At the HSE06 with spin-orbit coupling where it matters, over all directions level, Bi2Te3 (R-3m, no. 166) shows a conduction-band effective mass of 0.12 m₀. When it is measured, the electron mass is 0.58 m_e (tetradymite, density-of-states).
At the HSE06 with spin-orbit coupling where it matters, over all directions level, HgGa2Si6Se2 (R-3m, no. 166) shows a conduction-band effective mass of 0.35 m₀.
According to HSE06 with spin-orbit coupling where it matters, over all directions, ordered PbI1.5Cl0.5 (Pmn21, no. 31) (carriers: electrons) has a conduction-band effective mass of 1.25 m₀.
According to HSE06 with spin-orbit coupling where it matters, over all directions, ZnSiCO (R3m, no. 160) has a conduction-band effective mass of 0.32 m₀.